{"compound": "Pd5AlSb", "space_group": "P4/mmm", "method": "r2SCAN", "absolute value of the nuclear quadrupole coupling constant of antimony [MHz]": 25.3, "frequency of the uppermost Sb NQR line [MHz]": 7.59}